DFT results

PBEsol+D3 gives α-cristobalite-like CO2 in P41212 (-2.4% biaxial strain in the (001) plane) a computed energy gap of 6.68 eV.